- B2AsP (I-42d, #122): DFT (r2SCAN) ρ 4.19 g/cm³, energy relative to competing phases 17 meV per atom, E_coh 4.95 eV atom⁻¹
- In4YLa (P6/mmm, #191): DFT (r2SCAN) ρ 7.11 g/cm³, energy relative to competing phases 29 meV per atom, E_coh 3.55 eV atom⁻¹, N(EF) 0.54 per eV per atom
- AlNiAsSe (Pmmn, #59): r2SCAN+rVV10 ρ 4.75 g/cm³, energy relative to competing phases 243 meV per atom, E_coh 4.02 eV atom⁻¹, N(EF) 0.41 per eV per atom
- V2LaRaO6 (P4/nmm, #129): r2SCAN+U ρ 7.50 g/cm³, energy relative to competing phases 38 meV per atom